DFT results

Al(C2H5)2Cp adsorbed on Al-terminated RuAl(100)
functional: r2SCAN+rVV10//rev-vdW-DF2
remark: the same calculation in rev-vdW-DF2 missed its lab check on binding energies
harmonic-oscillator adsorption free energy at 10 Pa, 200 °C: -0.26 eV
harmonic-oscillator adsorption free energy at 10 Pa, 300 °C: 0.06 eV
harmonic-oscillator adsorption free energy at 10 Pa, 400 °C: 0.38 eV

NbF3 adsorbed on Si-terminated NbSi2(10-12)
functional: r2SCAN+rVV10//rev-vdW-DF2
remark: the same calculation in rev-vdW-DF2 missed its lab check on binding energies; the surface itself rearranges; some starts fell apart, so it may be short-lived
harmonic-oscillator adsorption free energy at 10 Pa, 200 °C: -2.18 eV
harmonic-oscillator adsorption free energy at 10 Pa, 300 °C: -1.88 eV
harmonic-oscillator adsorption free energy at 10 Pa, 400 °C: -1.58 eV

Al(dmap)Cl2 adsorbed on Al-terminated θ-CuAl2(001), dmap: 1-dimethylamino-2-propoxide
functional: r2SCAN+rVV10//rev-vdW-DF2
remark: the same calculation in rev-vdW-DF2 missed its lab check on binding energies
harmonic-oscillator adsorption free energy at 10 Pa, 200 °C: -0.48 eV
harmonic-oscillator adsorption free energy at 10 Pa, 300 °C: -0.20 eV
harmonic-oscillator adsorption free energy at 10 Pa, 400 °C: 0.08 eV

O2 adsorbed on Sc/Si-terminated ScSi(010) (axes c < a < b)
functional: rev-vdW-DF2
remark: this method missed its lab check on binding energies; the program warned about an electronic state
harmonic-oscillator adsorption free energy at 10 Pa, 200 °C: -2.83 eV
harmonic-oscillator adsorption free energy at 10 Pa, 300 °C: -2.59 eV
harmonic-oscillator adsorption free energy at 10 Pa, 400 °C: -2.35 eV

CH2CHCCH adsorbed on Mo(110)
functional: rev-vdW-DF2
remark: this method missed its lab check on binding energies
harmonic-oscillator adsorption free energy at 10 Pa, 200 °C: -3.48 eV
harmonic-oscillator adsorption free energy at 10 Pa, 300 °C: -3.17 eV
harmonic-oscillator adsorption free energy at 10 Pa, 400 °C: -2.87 eV

CH3CHNCH3 adsorbed on the Ru(10-11) surface
functional: RPBE//rev-vdW-DF2
remark: the same calculation in rev-vdW-DF2 missed its lab check on binding energies
harmonic-oscillator adsorption free energy at 10 Pa, 200 °C: 0.56 eV
harmonic-oscillator adsorption free energy at 10 Pa, 300 °C: 0.85 eV
harmonic-oscillator adsorption free energy at 10 Pa, 400 °C: 1.14 eV

Ru(EtCp)2 adsorbed on Ru/Si-terminated CsCl-type RuSi(110)
functional: rev-vdW-DF2
remark: this method missed its lab check on binding energies
harmonic-oscillator adsorption free energy at 10 Pa, 200 °C: 0.45 eV
harmonic-oscillator adsorption free energy at 10 Pa, 300 °C: 0.72 eV
harmonic-oscillator adsorption free energy at 10 Pa, 400 °C: 0.99 eV

iPr-dad adsorbed on Co/Si-terminated CoSi(100), iPr-dad: 1,4-diisopropyl-1,4-diazabutadiene
functional: r2SCAN+rVV10//rev-vdW-DF2
remark: the same calculation in rev-vdW-DF2 missed its lab check on binding energies; the energy of spin polarization is rev-vdW-DF2's; the slab's lower magnetic state isn't used
harmonic-oscillator adsorption free energy at 10 Pa, 200 °C: -1.60 eV
harmonic-oscillator adsorption free energy at 10 Pa, 300 °C: -1.27 eV
harmonic-oscillator adsorption free energy at 10 Pa, 400 °C: -0.95 eV